Calculated properties

Crystal & Case & Theory & Remark & Result \\
\hline
amorphous In-Ga oxide (In:Ga = 2:1) & O atom (neighbours In at 2.04 Å (which has 5 O), In at 2.15 Å (6 O), In at 2.31 Å (6 O)), defect-free, quenched sample 3, 1 eV broadening, energy scale calibrated to ZnO's measured peak & r²SCAN with a full core hole & such values missed their lab check; a learned potential made the glass & O K-edge absorption onset at a cross section of 0.25 Mb 530.89 eV; centroid energy of the O K-edge absorption spectrum between 528 and 548 eV 538.21 eV; photon energy of the 1st of 3 absorption maxima at the oxygen K edge 532.9 eV; energy of the 2nd of 3 maxima in the oxygen K-edge X-ray absorption spectrum 536.5 eV; O K-edge XAS peak energy E$_{peak}$ (3rd of 3) 539.3 eV \\
non-crystalline In-Zn oxide of metal composition In:Zn = 2:1 & O atom (of a hydroxyl; neighbours Zn at 2.05 Å (which has 4 O), In at 2.21 Å (6 O), Zn at 2.30 Å (5 O); H at 0.996 Å; 1.0 Å from the defect) at interstitial H (charge +1; as a hydroxyl; nearest metals Zn at 2.4 Å, In at 2.7 Å, In at 2.7 Å, Zn at 2.8 Å and In at 2.9 Å), spectrum broadened by 1 eV, photon energies calibrated using the experimental ZnO peak & r²SCAN with half a core hole & such values missed their lab check; a learned potential made the glass; includes a lasting rearrangement of the glass & O K-edge absorption onset at a cross section of 0.25 Mb 533.58 eV; centroid energy of the O K-edge absorption spectrum between 528 and 548 eV 539.79 eV; photon energy of the 1st of 2 absorption maxima at the oxygen K edge 535.8 eV; energy of the 2nd of 2 maxima in the oxygen K-edge X-ray absorption spectrum 540.9 eV \\
amorphous Ga-Zn oxide (Ga:Zn = 1:1) & O atom (neighbours Ga at 1.84 Å (which has 4 O), Zn at 1.92 Å (4 O), Zn at 2.01 Å (4 O)), defect-free, quenched sample 6, 1 eV broadening, energy scale calibrated to ZnO's measured peak & r²SCAN with a full core hole & such values missed their lab check; a learned potential made the glass & O K-edge absorption onset at a cross section of 0.25 Mb 532.08 eV; centroid energy of the O K-edge absorption spectrum between 528 and 548 eV 538.51 eV; photon energy of the 1st of 2 absorption maxima at the oxygen K edge 533.9 eV; energy of the 2nd of 2 maxima in the oxygen K-edge X-ray absorption spectrum 537.4 eV \\
amorphous multicomponent oxide with In, Ga and Zn cations in a mole ratio of 2:1:3 & O atom (neighbours Ga at 1.89 Å (which has 4 O), Zn at 1.95 Å (5 O), Zn at 1.96 Å (4 O), In at 2.18 Å (6 O)), defect-free, melt-quenched sample 4, broadened by 1 eV, energy scale aligned to the experimental peak of ZnO & LAK with a full core hole on r²SCAN geometries & such values missed their lab check; a learned potential made the glass & O K-edge absorption onset at a cross section of 0.25 Mb 532.59 eV; centroid energy of the O K-edge absorption spectrum between 528 and 548 eV 538.93 eV; photon energy of the 1st of 2 absorption maxima at the oxygen K edge 534.7 eV; energy of the 2nd of 2 maxima in the oxygen K-edge X-ray absorption spectrum 537.3 eV \\